Calculated properties

When Zr<sub>2</sub>FeAl<sub>3</sub> (space group P6<sub>3</sub>/mmc) is calculated with DFT (r2SCAN) (remark: not the ground state), the density of states within about 0.4 eV of the Fermi energy is 0.715 states/eV per atom, the spin polarization near the Fermi level is 5.57 % and the highest spin moment of any atom is 2.196 μ_B. We ran hybrid DFT (HSE06) on the PtAg<sub>3</sub>(010) surface (space group C2/m) (film 5.7 angstroms in thickness) and found that its calculated bandgap energy is 0.00 eV. We ran MACE-MPA-0 (machine-learned potential) on In at the Al position (site 3 of 3) in Ba<sub>2</sub>Ag<sub>3</sub>Al<sub>4</sub>Sn (space group C222) (on 1 of 12 sublattice sites) and found that its ΔE<sub>sub</sub> is -0.18 eV. We ran vdW-DF-cx on the ScAgSe<sub>2</sub>(001) surface (space group P2<sub>1</sub>2<sub>1</sub>2<sub>1</sub>) (film 19.6 angstroms in thickness) and found that its calculated lowest direct band-gap energy E<sub>dir</sub> is 0.959 eV. When a neutral missing Ag atom in Rb<sub>2</sub>AgCrCl<sub>6</sub> (space group Fm-3m) (40-site supercell) is calculated with DFT (r2SCAN), the net spin magnetization integrated over the cell is 11 μ_B and the highest spin moment of any atom is 2.853 μ_B. When GaAl2N2P (space group P1) is calculated with hybrid DFT (HSE06), the calculated max. energy gap near E<sub>F</sub> is 0.583 eV and the calculated occupied-unoccupied gap is 0.583 eV. We ran DFT (LDA) on Ag<sub>2</sub>PdSn (space group P-6m2) (remark: doubtful: it includes the strain energy of another functional's geometry) and found that its E<sub>form</sub> is 0.13 eV per atom. When Nb substituting for In in thortveitite-type In2Ge2O7 (space group C2/m) (1 in 6) is calculated with DFT (r2SCAN) (remark: doubtful: the moment doesn't fit the electron count, so bands are partly filled on this k-mesh), the net spin magnetization integrated over the cell is 1.142 μ_B and the highest spin moment of any atom is 0.493 μ_B. We ran hybrid DFT (HSE06) on Mo at the Nb position (site 1 of 5) in Nb<sub>14</sub>VPt (space group P4/mmm) (on 1 of 28 sublattice sites) and found that its ΔE<sub>sub</sub> is -0.27 eV. We ran hybrid DFT (HSE06) on W substituting for Zr in ZrO2 (space group P42/nmc) (1 in 8) and found that its calculated max. energy gap near E<sub>F</sub> is 2.611 eV, its calculated occupied-unoccupied gap is 2.510 eV, its net spin magnetization integrated over the cell is 2 μ_B and its highest spin moment of any atom is 1.591 μ_B. Experimentally, undoped ZrO2 (tetragonal, P42/nmc) has a band gap of 5.8 eV. When a neutral missing Ge atom (site 1 of 3) in La<sub>2</sub>NiAu<sub>3</sub>Ge<sub>4</sub> (space group P-4m2) (relative to the pure elements, supercell of 30 atoms) is calculated with GAM (remark: doubtful: it includes the strain energy of another functional's geometry), the E<sub>f</sub> is 0.06 eV. We ran HSE06+D3 on a sheet of Bi2Sb4S3Te6 (space group Cm) (1 layer) and found that its E<sub>vac</sub> − E<sub>VBM</sub> is 5.38 eV. When CdZnSiO4 (space group Cm) is calculated with DFT (r2SCAN), the lattice parameter a is 10.41 angstrom, the unit-cell edge length b is 5.654 angstrom and the c-axis length is 6.200 angstrom. We ran PBEsol+DMFT on Pd<sub>2</sub>Rh<sub>2</sub>Ni (space group Cm) and found that its largest paramagnetic-state d-shell local moment at long times is 0.390 μ_B, its largest instantaneous d-shell magnetic moment is 1.301 μ_B and its mass enhancement m*/m is 1.558. We ran DFT (r2SCAN) on Cd substituting for Mg in MgLaCuGa (space group F-43m) (1 in 8) and found that its density of states within about 0.4 eV of the Fermi energy is 0.404 states/eV per atom. When Pt substituting for Cu (site 2 of 2) in Cu2ZnGeTe4 (space group I-4) (1 in 8) is calculated with DFT (r2SCAN), the lattice parameter a is 6.021 angstrom, the c-axis length is 12.04 angstrom, the average bond length at the dopant site (4 nearest neighbors) is 2.598 angstrom and the relative change in volume per atom is 0.354 %. We ran DFT (LDA) on CaWO4 (space group C2/c) and found that its calculated max. energy gap near E<sub>F</sub> is 3.841 eV and its calculated occupied-unoccupied gap is 3.841 eV. We ran DFT-PBEsol on Cd<sub>2</sub>Hg<sub>3</sub>S<sub>3</sub>Se<sub>2</sub> (space group Imm2) and found that its E<sub>form</sub> is -0.36 eV per atom. When neutral Cu in an interstitial position in In<sub>3</sub>GaAl<sub>2</sub>P<sub>6</sub> (space group Cm) (36-site supercell) is calculated with DFT-PBEsol, the calculated max. energy gap near E<sub>F</sub> is 0.891 eV and the calculated occupied-unoccupied gap is 0.000 eV. We ran SG4 on ScAlSe₂Te (space group Imm2, #44) and found that its atomic volume is 24.8 Å³/atom. When a two-dimensional structure of CuTeSeCl (space group P2<sub>1</sub>/c) (layer number N = 1) is calculated with HSE06+D3, the cleaving energy is 0.28 J m⁻². We ran mTASK on TaSe<sub>2</sub> (space group Cm) and found that its density of states within about 0.4 eV of the Fermi energy is 0.496 states/eV per atom. We ran DFT (r2SCAN) on Co<sub>6</sub>Ga<sub>5</sub>Al (space group Cmmm) and found that its lattice parameter a is 4.016 angstrom, its unit-cell edge length b is 12.05 angstrom, its c-axis length is 5.682 angstrom, its density is 8.806 g/cm³, its average nearest-neighbour interatomic distance is 2.454 angstrom and its shortest interatomic distance is 2.446 angstrom. When the PdNi<sub>3</sub>In<sub>6</sub>(11-20) surface (space group P3m1) (film 8.8 angstroms in thickness) is calculated with BEEF-vdW, the vacuum work function is 4.49 eV.